DFT results

| compound | symmetry | system | method | remark | result |
|---|---|---|---|---|---|
| the gas-phase dissociative electron attachment e⁻ + GeMe2I → GeMe2 + I⁻ | - | - | PBE0-D3(BJ)//ωB97X-D3(BJ) | not checked against measurements; a structure keeps a stray imaginary mode | thermochemical threshold energy at 0 K -0.88 eV |
| 5-layer stack of WSe2 in AbA CaC BcB AbA BaB stacking | - | stacking written from the bottom layer up, anion sites capitalized | rev-vdW-DF2 | not checked against measurements | mean electrostatic potential at layer 2's atoms minus layer 1's (from the bottom) 62.0 mV; mean electrostatic potential at layer 3's atoms minus layer 2's (from the bottom) 53.4 mV; mean electrostatic potential at layer 4's atoms minus layer 3's (from the bottom) 52.4 mV; mean electrostatic potential at layer 5's atoms minus layer 4's (from the bottom) -9.2 mV |
| lone Cu adatom on the Au-alloyed Co(0001) surface, with Au in 25% of top-layer sites | - | - | RPBE | the added element's arrangement is assumed | distance to the nearest Co atom (at its lowest site) 2.45 Å; height above the clean surface's outermost atom (at its lowest site) 1.42 Å; Bader charge (at its lowest site) 0.10 e; magnitude of its Hirshfeld spin moment (at its lowest site) 0.07 μB |
| an isolated pair of neutral Y and Sb atoms | - | lowest electronic state found, positive if the Sb end is positive | scalar-relativistic r2SCAN | - | dipole moment (0.7 Å apart) -4.41 D; dipole moment (0.8 Å apart) -4.34 D; dipole moment (0.9 Å apart) -4.73 D; dipole moment (1 Å apart) -5.11 D; dipole moment (1.1 Å apart) -5.22 D; dipole moment (1.2 Å apart) -5.03 D |
| wurtzite-structure GaN containing 4.17 at.% magnesium and 4.17 at.% silicon relative to total cations | - | zero external stress, random alloy modelled by one Ga44Mg2Si2N48 SQS | HSE06 on r2SCAN+rVV10 geometries | this method missed its lab check | computed band gap (counting any defect levels) 3.30 eV |
| freestanding MgO thin film with (100) surfaces and 7 cation layers derived from the Fm-3m rocksalt structure | - | 3×3 cell, bare, doped with 1 Ca for Mg per 79 Å² cell, dopants in the middle layers | LDA on r2SCAN+rVV10 geometries | not checked against measurements | solution energy (taking up rock-salt CaO and giving off rock-salt MgO) 0.835 eV per Ca; magnitude of the change on doping in the vacuum-level step 0.00 eV |
| adsorbed MoBr4 on Si-terminated tetragonal MoSi2(112) | - | - | optB88-vdW//rev-vdW-DF2 | the same calculation in rev-vdW-DF2 missed its lab check on binding energies | harmonic free energy of adsorption at 10 Pa (200 °C) -1.54 eV; harmonic free energy of adsorption at 10 Pa (300 °C) -1.26 eV; harmonic free energy of adsorption at 10 Pa (400 °C) -0.98 eV |
| the gas-phase dissociative ionization e⁻ + Rh(hfac)(C2H4)2 → Rh(C2H4)2 + hfac⁺ (rearranged) + 2 e⁻ | - | hfac: hexafluoroacetylacetonato | ωB97M-V//ωB97X-D3(BJ) | not checked against measurements | thermochemical threshold energy at 0 K 13.98 eV |
| cleavage of the ZnCl(OH2)–Cl bond in gas-phase ZnCl2(OH2) | - | - | r2SCAN-D4//ωB97X-D3(BJ) | not checked against measurements | bond dissociation energy at 0 K 4.53 eV |
| an isolated pair of neutral Cr and Ag atoms | - | lowest electronic state found, relative to the separate atoms | scalar-relativistic Hartree-Fock | not checked against measurements | interaction energy (2 Å apart) 2.578 eV; interaction energy (2.2 Å apart) 0.965 eV; interaction energy (2.4 Å apart) 0.218 eV |
| planar-constrained hexagonal h-AlN with 25% of the cations replaced by Yb | - | zero external stress, random alloy modelled by one Al36Yb12N48 SQS | r2SCAN+rVV10 | - | effective coordination number of Al 4.3; mean bond length of Al 1.966 Å; effective coordination number of Yb 4.8; mean bond length of Yb 2.199 Å; effective coordination number of N 4.1; mean bond length of N 2.004 Å |
| surface dissociation step N2(ad) → 2 N(ad) on molybdenum(110) with a pre-existing oxygen coverage of 10.7 atoms per nm² | - | periodic surface cell of 1.12 square nanometres | harmonic transition-state theory on optB88-vdW//rev-vdW-DF2 | the same calculation in rev-vdW-DF2 missed its lab check on clean surfaces' barriers; the layer has a lower arrangement that the search missed; the barrier may be far too high, as the path may not begin at the reactant's lowest pose; the layer rearranges into a higher form than its reference, and a lower one may exist | log10 of the forward rate constant in s⁻¹ (200 °C) -1.8; log10 of the forward rate constant in s⁻¹ (300 °C) 0.6; log10 of the forward rate constant in s⁻¹ (400 °C) 2.2; log10 of the reaction probability per collision from the gas (300 °C, if the layer doesn't block it) -9.1 |
| Ru(0001), with a full layer of H in fcc hollows | - | F atom (in HF, which has no bond to the surface; bonded to H) of reacted atomic F (turned into HF (with H from the slab, with no bond to the surface)), coverage 0.99 per nm² | PBEsol ΔSCF on r2SCAN+rVV10 geometries | its lab check passed, but had no case like this; other products may be lower; a charge-transfer final state, so the main line may lie higher | core-level F 1s binding energy (from the Fermi level, calibrated to one measured line) 684.81 eV |
| aqueous cleavage of the Si-Cl bond of Si(SiH3)3-Cl (a cluster model of silicon after a halogen's etch) by HO2⁻ (keeping its O-O bond) | - | associative pathway, 3 additional explicit waters, etchant concentration 1 mol/L | ωB97M-V/SMD//B3LYP-D4 | this method missed its lab check; the change with temperature is unreliable; rough, as its top isn't a saddle | Gibbs energy barrier at 80 °C (largest rise from the reactants or any minimum reached first) 48.7 kJ/mol; log10 of the Eyring rate per bond in s⁻¹ (80 °C, 1 mol/L of etchant) 5.7 |
| In-Ga-Zn oxide (amorphous, 1:3:2 metal atomic ratio) | - | Ga atom (bonded to 4 O; 3.65 Å from the defect) at interstitial H (charge -1; as a hydroxyl; nearest metals Zn at 2.4 Å, Zn at 2.5 Å, Ga at 2.5 Å, Zn at 2.8 Å and In at 3.1 Å) | LAK on r2SCAN geometries | such values missed their lab check; a learned potential made the glass; metals trap two of the electrons, and in HSE06 such forms are almost never as stable as charge +1; includes a lasting rearrangement of the glass | quadrupole coupling C_Q of ⁷¹Ga -16.7 MHz |
| non-crystalline In-Zn oxide of metal composition In:Zn = 1:3 | - | In atom (neighbours O at 2.06, 2.07, 2.17, 2.27, 2.36 and 2.46 Å; nearest metal Zn at 3.17 Å; 3.31 Å from the defect) at interstitial H (charge 0; as H on metal; nearest metals Zn at 1.7 Å, Zn at 2.1 Å, Zn at 2.8 Å, Zn at 3.0 Å and Zn at 3.1 Å) | DFT-r2SCAN | a learned potential made the glass; the structure isn't a minimum in HSE06; this method's Ga and In couplings were 30 to 70% too small in two measured radicals; the isotropic part lacks core polarization; this form is never the stable one in HSE06 | isotropic ¹¹⁵In hyperfine coupling -27.0 MHz; principal ¹¹⁵In hyperfine value (smallest in size) -26.5 MHz; principal ¹¹⁵In hyperfine value (middle in size) -26.9 MHz; principal ¹¹⁵In hyperfine value (largest in size) -27.5 MHz |
| Cl on O's site in amorphous In-Ga-Zn oxide (In:Ga:Zn = 1:1:2) | - | at an O site originally bonded to Zn at 1.97 Å, Zn at 2.07 Å, In at 2.13 Å, In at 2.29 Å, Fermi level at the conduction band minimum, against ½Cl2 and ½O2 | HISS | a learned potential made the glass; not checked against measurements; one site in one model; includes a lasting rearrangement of the glass | formation energy (charge -1) 4.05 eV |
| amorphous In-Ga-Zn oxide (In:Ga:Zn = 2:1:1) | - | O atom (bonded to 2 Ga and 2 Zn at 1.85 to 2.12 Å), defect-free, quenched sample 7 | HSE06 on r2SCAN geometries | such values missed their lab check; a learned potential made the glass | quadrupole coupling C_Q of ¹⁷O -3.29 MHz |
| Ga2O3 with an amorphous structure | - | Ga atom (bonded to 5 O at 1.92 to 1.99 Å) (the lower in coupling of 2 such), pristine structure from quench run 2 | HSE06 on r2SCAN geometries | such values missed their lab check; a learned potential made the glass | quadrupole coupling C_Q of ⁷¹Ga -14.1 MHz |
| α-aluminium oxide | - | C_O-N_O pair, charge 0, spin 1/2, about C1 symmetry, nucleus: O with 3 Al at 1.79 to 1.86 Å, 2.56 Å from the atom with the most spin | r2SCAN on HSE06 geometries | - | quadrupole coupling eQVzz/h of ¹⁷O 1.85 MHz; net spin on the atom (in its Voronoi cell) 0.043 electrons |
| bilayer of α-In2Se3-type Ga2S3 (fourfold side down) with its upper layer shifted 7/12 of the cell's long diagonal from AbBcA AcCbA stacking | - | sites lettered from the bottom, anions in capitals, AbBcA BaAcB is at 1/3 | r2SCAN+rVV10 | not checked against measurements | energy relative to AbBcA BaAcB stacking 9.79 meV per unit cell; interlayer spacing between the facing atomic planes 3.235 Å; electrostatic potential step (vacuum above minus below) -3157.1 mV |
| Al3Nb | I4/mmm | Si on Al's site, the 4d Al site, D022 structure | DFT-r2SCAN | not checked against measurements | formation energy relative to that of Si's most stable site (extreme Al-rich limit, where a native defect costs no energy) 0.00 eV; formation energy relative to that of Si's most stable site (extreme Nb-rich limit, where a native defect costs no energy) 0.00 eV; formation energy relative to that of Si's most stable site (chemical potentials midway between their two extremes) 0.00 eV |
| one He atom on free-standing pristine monolayer 1H-WSe2 | - | in its well within the opening | r2SCAN+rVV10 | - | size of the largest atomic moment that opposes the main one (in its PAW sphere) 0.60 μB; size of the largest atomic moment (in its PAW sphere) 0.61 μB |
| HfO2/SiO2 on strained Si0.75Ge0.25(001) lattice-matched in plane to Si | - | Si atom (bonded to 2 O at 1.62 to 1.63 Å, 1 Si at 2.33 Å and 1 Ge at 2.33 Å; 0.6 Å into the Si0.75Ge0.25 from the Si0.75Ge0.25/SiO2 interface at the channel's upper face) in a stack | HSE06 ΔSCF | atoms' shifts narrowly missed their lab check; one small model of the interface; the alloy is an ordered stand-in; the frozen core made Si's shifts 12% too large in test molecules | core-level Si 2p binding-energy shift (relative to the mean line inside the Si0.75Ge0.25) 1.51 eV |